DFT results

r²SCAN run on O diffusion along the Σ9 (114)[1-10] STGB in fcc Cu (remark: this method missed its lab check) finished: activation energy Q for diffusion parallel to [1-10], incl. any defect formation = 0.48 eV, activation energy Q for diffusion parallel to [22-1], incl. any defect formation = 1.11 eV, minimum activation energy over directions, referenced to bulk diffusion = -0.12 eV, effective boundary activation energy with segregation, Q_gb + E_seg, minus the bulk activation energy (lowest-Q direction) = -0.81 eV
GGA-PBEsol run on C diffusion along the (11-24)[1-100] symmetric tilt grain boundary in hcp Ru (remark: the same calculation in r2SCAN missed its lab check) finished: activation energy Q for diffusion parallel to [1-100], incl. any defect formation = 1.82 eV, activation energy Q for diffusion parallel to [22-4-3], incl. any defect formation = 1.47 eV, minimum activation energy over directions, referenced to bulk diffusion = -0.11 eV, effective boundary activation energy with segregation, Q_gb + E_seg, minus the bulk activation energy (lowest-Q direction) = -1.59 eV
r²SCAN run on Ca diffusion along the Σ5(310)[001] STGB in fcc Rh (remark: this method missed its lab check) finished: activation energy Q for diffusion parallel to [001], incl. any defect formation = 2.91 eV, activation energy Q for diffusion parallel to [1-30], incl. any defect formation = 3.19 eV, minimum activation energy over directions, referenced to bulk diffusion = -0.25 eV, effective boundary activation energy with segregation, Q_gb + E_seg, minus the bulk activation energy (lowest-Q direction) = -2.01 eV